Simulation summary

Crystal	Space group	Functional	E_surf [J m-2]
NaLi3Sr2Cd12(10-11) surface	P-6m2	r2SCAN	0.64